Formula	Symmetry	System	Theory	Remark	Result
ZrW3B4	Pmm2, #25	-	DFT (PBEsol)	-	elastic Debye temperature 567.3 K
Lu2C3N6	R32, #155	+2.25% biaxial strain in (10-10), no Poisson relaxation	BLYP	-	calculated smallest direct gap 3.586 eV
Pb2ZnSSe2	Imm2, #44	-	PET-MAD-S 1.6 (machine-learned potential)	without LO-TO splitting	highest zone-center phonon frequency 203 cm⁻¹
SeICl	P1, #1	-	optPBE-vdW	-	volume 37.2 Å³ per atom
SnMoS3Te	P3m1, #156	-	DFT (PBEsol)	doubtful: it includes the strain energy of another functional's geometry	formation energy -0.40 eV per atom
GeSi3	P3m1	-1.2% biaxial strain in the (0001) plane	r2SCAN meta-GGA	-	volume 20.3 Å³ per atom
MoRu5Al4	P4/mmm, #123	-	DFT-LDA	doubtful: it includes the strain energy of another functional's geometry	formation energy -0.50 eV per atom
TeSe2	C2, #5	ε_[010] = +0.8%, uniaxial	rVV10	doubtful: it relaxed to a cell whose proportions differ from the given one's by over 8%	lowest optical phonon at the zone centre (negative if imaginary) 101.6 cm⁻¹
W2Si3C5	P3m1	-	DFT (PBEsol)	-	volume 11.3 Å³ per atom
YLuB2	P-1, #2	-	DFT-LDA	doubtful: it includes the strain energy of another functional's geometry	energy of mixing from YB and LuB in the Cmcm structure 5.621 meV/atom
Zn6S3Se2Te	P3m1	-	DFT (PBEsol)	-	lowest optical phonon at the zone centre (negative if imaginary) 30.90 cm⁻¹
FeSi-type PdAl	-	+1.5% shear deformation between [110] and [001]	MEAM (force field)	without LO-TO splitting	highest zone-center phonon frequency 313 cm⁻¹